First-principles data

wurtzite CdSe (P63mc), (10-10) surface, 18.7 Å film
functional: PBE+D4
surface energy: 0.40 J m-2

Ba3Al2Si2 (010) surface (Immm), 12.8 Å thick film
functional: GGA-PBE
surface energy: 0.73 J m-2

D022-TiGa3 (100) surface (I4/mmm), 7.5 Å thick film
functional: RPBE
remark: doubtful: it includes the strain energy of another functional's geometry
surface energy: 1.20 J m-2

NbMo5 (010) surface (Cmmm), 4.5 Å thick film
functional: PET-MAD-S 1.6 (machine-learned potential)
surface energy: 2.69 J m-2

MgV2O6 (C2/m), (010) surface, 6.9 Å film
functional: PBE+U
remark: doubtful: it includes the strain energy of another functional's geometry
surface energy: 0.53 J m-2

CuAl3 (111) surface (Pm-3m), 6.7 Å thick film
functional: GGA-PBE
remark: doubtful: it includes the strain energy of another functional's geometry
surface energy: 0.72 J m-2

GaAlPSb (P3m1), (11-20) surface, 8.2 Å film
functional: PBE+D3(BJ)
remark: doubtful: it includes the strain energy of another functional's geometry
surface energy: 0.62 J m-2

Al6SbAs5 (10-10) surface (P31m), 18.3 Å thick film
functional: GGA-PBE
remark: doubtful: it includes the strain energy of another functional's geometry
surface energy: 0.67 J m-2

BaSnO2 (010) surface (P2_1/c), 16.4 Å thick film
functional: GGA-PBEsol
surface energy: 0.28 J m-2

PtCuAl (010) surface (Ima2), 9.8 Å thick film
functional: RPBE
remark: doubtful: it includes the strain energy of another functional's geometry
surface energy: 1.33 J m-2

TiMo (010) surface (Cmmm), 9.2 Å thick film
functional: GGA-PBEsol
surface energy: 2.38 J m-2

zinc-blende ZnSe (110) surface (F-43m), 7.9 Å thick film
functional: Stillinger-Weber (force field)
surface energy: 0.95 J m-2
experiment: surface energy 0.6 J/m² ((110) face, fracture energy, fracture experiments)